Calculations on a (001) slab of monoclinic TiWO3 [C2/m] (13.3 Å film) with r2SCAN+D3(BJ) yield an E_vac − E_F of 2.93 eV.

With HSE, we obtain for a (10-10) slab of rhombohedral BaPdAg2Ga4 [R-3m] (6.3 Å film) an E_vac − E_F of 3.65 eV.

With mBEEF, we obtain for a (100) slab of orthorhombic Y3GeC [Cmcm] (7.4 Å film) (remark: doubtful: the cells may differ in a second way, such as a distortion that only some of them made, so their differences needn't come from the stated change) an E_vac − E_F of 2.73 eV.

Calculations on a (100) slab of tetragonal SrAg2GaS4 [I-42m] (10.1 Å film) with HSE yield an E_vac − E_F of 6.42 eV.

With HSE, we obtain for a (10-10) slab of hexagonal Zr2Ta3Ir [P6_3/mmc] (4.8 Å film) an E_vac − E_F of 3.75 eV.

Calculations on a (110) slab of tetragonal V2Mo [I4/mmm] (10.6 Å film) with r2SCAN+SOC yield an E_vac − E_F of 4.75 eV.

With rev-vdW-DF2, we obtain for a (10-10) slab of trigonal Ti2Ru3Ga [P-3m1] (3.7 Å film) an E_vac − E_F of 4.57 eV.

Calculations on a (10-10) slab of trigonal Cu2Al [P-3m1] (14.2 Å film) with r2SCAN+D3(BJ)-ATM (remark: doubtful: the cells may differ in a second way, such as a distortion that only some of them made, so their differences needn't come from the stated change) yield an E_vac − E_F of 4.37 eV.